crystal, space group, system, method, remark, result
hydroxylated monoclinic ZrO₂(1̄11) with 4.5 bridging OH nm⁻², -, "reaction [C4H9S]* + Hf(NMe2)4 → NMe2* + [C4H9S]Hf(NMe2)3 (Hf(NMe2)4 = tetrakis(dimethylamido)hafnium) at a full inhibitor layer of butanethiol (bound by BuSH + OH* → C4H9S* + H2O; 3.0 per nm²), less one molecule per cell,, 1.33 nm² periodic slab, gas held at 10 Pa", transition-state theory on HSE06-D3(BJ)//r2SCAN+rVV10, "not checked against measurements; no saddle was found; the adsorbed product is only the whole precursor, with a bridging ligand; the products lie above the transition state; with estimated vibrations", "log10(r_net / s⁻¹) per site at 150 °C, competing reactions neglected -6.5; log10(r_net / s⁻¹) per site at 250 °C, competing reactions neglected -4.6; log10(r_net / s⁻¹) per site at 350 °C, competing reactions neglected -3.4"
surface obtained from bare rutile TiO₂(110) by removing 7.8 O per nm² and incorporating 2 Cl for every O lost, -, surface unit cell of 1.15 nm², HSE06//r2SCAN+rVV10, "a rebuilt layer, which a real surface needn't reach; sensitive to the slab's thickness", "vacuum-level shift ΔE_vac from the unmodified surface, with the slab-interior potential as reference 1.38 eV"
YPdIn, "P6̄2m, No. 189", r2SCAN-relaxed structure, r2SCAN + Boltzmann transport with a constant mean free path, this method missed its lab check; may not be converged; so anisotropic that a polycrystal's value can lie far from the mean, "ordinary Hall coefficient R_0 at 295 K in a weak field parallel to a (negative for electron-like carriers) 0.436 ×10⁻¹⁰ m³/C; ordinary Hall coefficient R_0 in the low-field limit (T = 295 K, H ∥ c, negative for electrons) 6.56 ×10⁻¹⁰ m³/C; directionally averaged low-field Hall coefficient R_0 at T = 295 K 2.48 ×10⁻¹⁰ m³/C"
CNH* → NH* + C* on Rh(111), -, -, RPBE//rev-vdW-DF2, -, activation energy from the adsorbed reactant 1.73 eV
clean TiN(100) surface, -, "reaction [C2H5O]* + Ru(tmm)(CO)3 → [C2H5O]Ru(tmm)(CO)2* + CO (Ru(tmm)(CO)3 = tricarbonyl(trimethylenemethane)ruthenium) at a full inhibitor layer of ethanol (bound by EtOH → C2H5O* + ½ H2; 6.7 per nm²), 1.78 nm² surface unit cell", r2SCAN+rVV10, "not checked against measurements; from a constrained structure, not a true saddle; its electronic state is in doubt", transition-state energy relative to the adsorbed state 5.25 eV
water interstitial (H2O or 2 OH) in amorphous In-Ga-Zn oxide of atomic ratio In:Ga:Zn = 1:3:2, -, "at a site beside a void where it rests at charge 0 as two hydroxyls, with O bonded to Ga at 1.89 Å, Zn at 2.00 Å, Zn at 2.28 Å, and O bonded to Ga at 1.94 Å, Zn at 1.99 Å, Fermi level at the conduction band minimum, against water vapour", DFT (r2SCAN), "a learned potential made the glass; not checked against measurements, and a related check on crystals missed; without dispersion; one site in one model", formation energy in charge state 0 -1.46 eV
amorphous SiN:H network in which H makes up 20% of the atoms (Si₄₄N₆₂H₂₆ cell), -, "one Ar atom, at the diffusion-path bottleneck for a single cell, surrounding ring of 6 Si and 6 N, nearest atom of the undisturbed glass 1.03 Å from the centre, closest gas–glass pair Ar–H at 2.16 Å", r2SCAN+rVV10, not checked against measurements; the glass is a bond-switching model, "E_TS − E_gas for permeation (TS: highest point of the easiest path through the glass, gas: free-gas reference state) 4.06 eV; E_a for diffusion (highest transition state on the easiest route through the glass vs. the most stable site) 4.37 eV; zero-point energy (ZPE) correction to the energy barrier for permeation 0.04 eV"
cubic diamond (C), -, "(O_C + N_C) complex, minimum-energy configuration at every charge state", DFT (r2SCAN), -, "lowest principal value of the force dipole tensor at defect charge q = 0 (positive when it dilates the crystal) -7.7 eV; P_2 (q = 0), elastic dipole tensor eigenvalue with P_1 ≤ P_2 ≤ P_3 (positive for expansion) 14.0 eV; largest principal value of the elastic dipole tensor in charge state 0 (positive for lattice expansion) 25.9 eV"
a-Al₂O₃ slab with 7.2 surface OH per nm², -, "reaction [C6H4N3]* + Mo(CO)6 → [C6H4N3]Mo(CO)5* + CO at a full inhibitor layer of benzotriazole (bound by benzotriazole + OH* → C6H4N3* + H2O; 3.6 per nm²), less one molecule per cell,, 1.11 nm² periodic slab, gas held at 10 Pa", transition-state theory on HSE06-D3(BJ)//r2SCAN+rVV10, not checked against measurements; an unconfirmed saddle; one patch of a glass that a learned potential made; the slab has a lower form; with estimated vibrations, "log10(r_net / s⁻¹) per site at 150 °C, competing reactions neglected -9.9; log10(r_net / s⁻¹) per site at 250 °C, competing reactions neglected -8.0; log10(r_net / s⁻¹) per site at 350 °C, competing reactions neglected -6.7"
the reaction cyclo[CH(SiCl3)CHCHCHCH]* → (Cp)* + SiCl3* on Ni/Si-terminated NiSi(010) (axes b < a < c), -, -, r2SCAN+rVV10//rev-vdW-DF2, the same calculation in rev-vdW-DF2 missed its lab check, activation energy from the adsorbed reactant 2.04 eV; transition-state energy relative to the gas-phase reactant -0.65 eV
gallium-doped wurtzite Al₀.₇₅Sc₀.₂₅N (50% of cation sites), -, "zero external stress, random alloy modelled by one Ga₂₄Sc₁₂Al₁₂N₄₈ SQS", DFT (r2SCAN), -, "open-circuit LA velocity along c, v_L^D 7.90 km s⁻¹"
"aqueous reaction Y(OH)₂(H₂O)-OSi(OH)₃ + F⁻ (Y–O cleavage, Y silicate cluster model)", -, "with 3 extra explicit water molecules and 1 M etchant, route where the new group first attaches to the metal", r2SCAN-D4/SMD//B3LYP-D4, "this method missed its lab check; the change with temperature is unreliable; rough, as its top isn't a saddle; the metal has fewer neighbors than in many solids, so may react far more easily than its film; the metal may hold too few waters; ωB97M-V's barriers on metals are below measured ones; forms with a further bridge, which can be much lower, were left out", log10 of the per-bond transition state theory rate in s⁻¹ at 80 °C in 1 M etchant 8.2
Ta(NMe2)5 adsorbed on bare InP(110), -, "not dissociated, surface concentration 0.68E14 cm-2", r2SCAN+rVV10, -, "E_def,surf 0.30 eV; adsorbate deformation energy 1.80 eV; interaction energy between the deformed adsorbate and the deformed surface -3.50 eV; ΔE_c,nl on adsorption (nonlocal dispersion term) -0.93 eV"
bare (110) face of molybdenum, -, "reaction MoO2Br2 → MoO2Br* + Br* at a full inhibitor layer of acetylacetone (enol) (bound by Hacac → C5H7O2* + ½ H2; 3.3 per nm²), 1.54 nm² periodic slab, gas held at 10 Pa", transition-state theory on rev-vdW-DF2//r2SCAN+rVV10, "not checked against measurements; from a constrained structure, not a true saddle; the adsorbed precursor is ionized, so this holds only at about one per cell; the inhibitors move aside, over an unknown barrier; the top may be a constrained point on the way into the layer; with estimated vibrations", "log10 k_fwd (k_fwd in s⁻¹, adsorbed reactant) at 400 °C -5.0"
amorphous In-Ga-Zn-O (In:Ga:Zn = 5:1:3), -, "Ga atom (bonded to 4 O; 2.95 Å from the defect) at interstitial H (charge -1; as a hydroxyl; nearest metals Zn at 2.5 Å, Zn at 2.6 Å, Zn at 2.6 Å, In at 2.9 Å and In at 2.9 Å)", DFT (r2SCAN), "such values missed their lab check; a learned potential made the glass; metals trap two of the electrons, and in HSE06 such forms are almost never as stable as charge +1; includes a lasting rearrangement of the glass", C_Q(⁷¹Ga) -12.7 MHz; asymmetry parameter η of the electric field gradient tensor 0.71
amorphous In-Ga-Zn-O (In:Ga:Zn = 1:2:1), -, "O atom (bonded to 2 In and 1 Ga; 3.16 Å from the defect) at interstitial H (charge +1; as a hydroxyl; nearest metals Ga at 2.4 Å, Zn at 2.7 Å, In at 2.7 Å, Ga at 2.8 Å and In at 3.0 Å)", DFT (r2SCAN), such values missed their lab check; a learned potential made the glass, ¹⁷O QCC (C_Q) 4.58 MHz; asymmetry parameter η of the electric field gradient tensor 0.39
Si(001) 2×1 surface without co-adsorbates, -, "reaction Al(CH3)2* → AlCH3* + CH3* (decomposition of an adsorbed fragment; the group's CH3 moves to a surface Si atom that is three or more bonds from its site, and its Al atom bonds to a surface Si atom that is two bonds from its site) at the two atoms of one dimer (Si-Al(CH3)2 and Si-CH3), surface cell area 2.36 nm²", rev-vdW-DF2//r2SCAN+rVV10, "r2SCAN+rVV10 missed its lab check on barriers; a state with two lone dangling bonds may have a lower, spin-polarized form; the surface rearranged as it relaxed", "activation energy relative to the initial point of the path 0.38 eV; reverse barrier height E_b,rev 1.12 eV; max(E_j − E_i) over all states i and later states j of the reaction path 0.38 eV"
amorphous SiO_x (x = 1.75) in a supercell of composition Si₄₀O₇₀, -, "reaction Si-Si + HF → Si-F + H-Si of one molecule with one Si-Si bond, at a 2.38 Å bond chosen as representative, where the Si under attack is bound to 3 O and 1 Si and the departing Si to 3 O and 1 Si, the latter's back bonds at 109°, 110° and 117° to the bond", transition-state theory on r2SCAN+rVV10, not checked against measurements; the glass is a bond-switching model; other bonds change too; may be several orders of magnitude too high; no tunnelling or back reaction, "log10 of the first-order rate constant in s⁻¹ at 25 °C for a molecule adjacent to the bond -17.3; log10 per-bond rate (s⁻¹, equilibrated with 1 bar of gas, 25 °C) -18.2"
Ti at the Σ3(111)[11̄0] symmetric tilt CTB of fcc Ir, -, boundary loaded with 1.3 solute atoms per nm², DFT (r2SCAN), this method missed its lab check, "minimum segregation energy over all sites, relative to the most stable bulk Ir site (negative if bound) -0.14 eV"
N₂H₄ on Ru(0001), -, -, RPBE//rev-vdW-DF2, the same calculation in rev-vdW-DF2 missed its lab check on binding energies, "adsorption Gibbs free energy ΔG_ads(T, p) at T = 200 °C and p = 10 Pa, harmonic approximation 0.50 eV; adsorption Gibbs free energy ΔG_ads(T, p) at T = 300 °C and p = 10 Pa, harmonic approximation 0.76 eV; adsorption Gibbs free energy ΔG_ads(T, p) at T = 400 °C and p = 10 Pa, harmonic approximation 1.01 eV"
indium-doped wurtzite AlN (41.7% of cation sites), -, "zero external stress, random alloy modelled by one Al₂₈In₂₀N₄₈ SQS", DFT-PBEsol, the same calculation in r2SCAN+rVV10 missed its lab check, "ion-clamped dielectric constant perpendicular to c 5.76; ε_∞,∥ 6.06"
reactant-side complex in the vapor-phase MoOCl₄ + Si(NH₂)(OSiH₃)₃ reaction producing Mo(NHSi(OSiH₃)₃)(OH)Cl₄, -, singlet; second reactant: a molecular model of an amino group on oxide; surface modeled: silicon oxynitride, PBE0-D3(BJ)//ωB97X-D3(BJ), not checked against measurements, ΔH_298 with respect to the isolated reactants -59.0 kJ mol⁻¹
amorphous In-Ga-Zn-O (In:Ga:Zn = 5:1:6), -, "O atom (bonded to 4 In at 2.13 to 2.23 Å), quenched structure 1, no defects", r2SCAN with semicore states, such values missed their lab check; a learned potential made the glass, ¹⁷O QCC (C_Q) 2.11 MHz
bare (110) face of tungsten, -, "reaction Ru(tmm)(CO)3 → C7H5O3Ru* + H* (by C-H scission; Ru(tmm)(CO)3 = tricarbonyl(trimethylenemethane)ruthenium), 1.13 nm² surface unit cell", r2SCAN+rVV10, -, "q_B(reacting C, TS) from Bader charge analysis -0.63 e; q_B(reacting H, TS) from Bader charge analysis -0.18 e"